MgLa2CoO6 (R-3, #148)
functional: DFT-PBEsol
magnetization M: 0.10 Bohr magnetons per atom